Within DFT-PBEsol, AuCuRb2C4 [Pmmm] (remark: doubtful) is found to have a harmonic mean of the directional hole effective masses of 0.974 mₑ.

Within DFT-r2SCAN, Ge3Si11 [R3m] is found to have a harmonic mean of the directional hole effective masses of 0.193 mₑ.

Mg4GeSe5 [I4/m] was studied in DFT-PBEsol, where its harmonic mean of the directional hole effective masses equals 0.214 mₑ, its Hill shear modulus equals 41.97 GPa, its Young's modulus E in the Hill approximation equals 103.7 GPa, its VRH Poisson's ratio equals 0.235 and its polycrystalline longitudinal sound velocity equals 5.158 km/s.

Within DFT-PBEsol, SrVNO2 [P4mm] (remark: doubtful) is found to have a harmonic mean of the directional hole effective masses of 1.515 mₑ.

Within DFT-r2SCAN, HfRbCsCl2I4 [Cm] is found to have a harmonic mean of the directional hole effective masses of 1.400 mₑ, a highest Γ-point phonon frequency of the simulation cell of 292.0 cm⁻¹ and an alloy formation enthalpy from the C2/m parent compounds Rb2HfCl2I4 and Cs2HfCl2I4 of 1.511 meV/atom.

ordered AlSiTe0.5S0.5 [P2/m] was studied in r²SCAN+rVV10, where its harmonic mean of the directional hole effective masses equals 0.428 mₑ, its highest Γ-point phonon frequency of the simulation cell equals 499.8 cm⁻¹ and its alloy formation enthalpy from the R-3m parent compounds AlSiTe and AlSiS equals 1.902 meV/atom.

Cd2PbSeS2 [Cm] was studied in rev-vdW-DF2, where its harmonic mean of the directional hole effective masses equals 1.196 mₑ.

Within DFT-r2SCAN, ordered Cd0.25Zn0.75Te0.25Se0.75 [Pm] (remark: doubtful) is found to have a harmonic mean of the directional hole effective masses of 0.271 mₑ.

Be4CdS4Se [I-4m2] was studied in MS2, where its harmonic mean of the directional hole effective masses equals 0.564 mₑ.

InAl5P6 [C222] was studied in DFT-PBEsol, where its harmonic mean of the directional hole effective masses equals 0.365 mₑ, its Hill shear modulus equals 42.97 GPa, its Young's modulus E in the Hill approximation equals 110.0 GPa, its VRH Poisson's ratio equals 0.280 and its Vickers hardness (empirical model) equals 6.488 GPa.

Within DFT-r2SCAN, Cu2GeS3 [Cmc21] (remark: doubtful) is found to have a harmonic mean of the directional hole effective masses of 0.367 mₑ.

Within DFT-r2SCAN, Al4CdAs4S [R3m] is found to have a harmonic mean of the directional hole effective masses of 0.328 mₑ, a Hill shear modulus of 38.10 GPa, a Young's modulus E in the Hill approximation of 97.29 GPa, a single-crystal elastic constant C11 of 131.0 GPa and a single-crystal elastic constant C12 of 45.51 GPa.

Within DFT-HSE06, ordered CsSnBr2.5I0.5 [Amm2] is found to have a harmonic mean of the directional hole effective masses of 0.126 mₑ.

Rb2AsI5 [I4mm] was studied in PBEsol+D3(BJ) (remark: doubtful), where its harmonic mean of the directional hole effective masses equals 1.268 mₑ.

Within TPSS, ordered Ba0.25Sr0.25Ca0.5O [Cmmm] is found to have a harmonic mean of the directional hole effective masses of 1.088 mₑ.

NaMgBO3 [P-1] was studied in mTASK (remark: doubtful), where its harmonic mean of the directional hole effective masses equals 4.630 mₑ.

Within AM05, Nb2BaO6 [C2/m] (remark: doubtful) is found to have a harmonic mean of the directional hole effective masses of 1.357 mₑ.

Within DFT-r2SCAN, KNa3Pt2H4 [P-4m2] (remark: doubtful) is found to have a harmonic mean of the directional hole effective masses of 6.344 mₑ.

WIn2O6 [P-31m] was studied in LAK, where its harmonic mean of the directional hole effective masses equals 1.152 mₑ.

Within TASK, BaSr3Te4 [P4/mmm] is found to have a harmonic mean of the directional hole effective masses of 0.462 mₑ.

Within HISS, ordered Sn0.25Ge0.5Si0.25O2 [P-4] (remark: doubtful) is found to have a harmonic mean of the directional hole effective masses of 2.356 mₑ.

Li2RbAsBr6 [R-3] was studied in DFT-PBEsol, where its harmonic mean of the directional hole effective masses equals 2.140 mₑ, its Hill shear modulus equals 7.24 GPa, its Young's modulus E in the Hill approximation equals 18.42 GPa, its single-crystal elastic constant C11 equals 31.63 GPa and its single-crystal elastic constant C12 equals 9.40 GPa.

ordered Rb0.5K0.5SbS2 [C2] was studied in DFT-PBEsol, where its harmonic mean of the directional hole effective masses equals 1.105 mₑ, its Hill shear modulus equals 8.11 GPa, its Young's modulus E in the Hill approximation equals 20.88 GPa, its VRH Poisson's ratio equals 0.288 and its polycrystalline longitudinal sound velocity equals 2.834 km/s.

Within DFT (LDA), BiSeI [C2/m] is found to have a harmonic mean of the directional hole effective masses of 0.724 mₑ.

ordered Mg0.2Cd0.8Se0.2Te0.8 [Imm2] was studied in DFT (LDA), where its harmonic mean of the directional hole effective masses equals 0.182 mₑ.

Within DFT (LDA), Mg2ZnCd3Se3Te3 [Cm] is found to have a harmonic mean of the directional hole effective masses of 0.173 mₑ.

Be2Cd2S3Se [P3m1] was studied in TASK, where its harmonic mean of the directional hole effective masses equals 0.599 mₑ.

GaY4N5 [C2/m] was studied in DFT-r2SCAN, where its harmonic mean of the directional hole effective masses equals 0.494 mₑ.

B4PAs2Sb [Pmm2] was studied in DFT-r2SCAN, where its harmonic mean of the directional hole effective masses equals 0.244 mₑ.

Within DFT (LDA), GaB4AsP3Sb [P1] is found to have a harmonic mean of the directional hole effective masses of 0.312 mₑ.

CdCa4SrTe6 [C2/m] was studied in rev-vdW-DF2, where its harmonic mean of the directional hole effective masses equals 0.290 mₑ.

Within DFT-r2SCAN, Cs2Cd2BrCl5 [Cm] (remark: doubtful) is found to have a harmonic mean of the directional hole effective masses of 2.050 mₑ.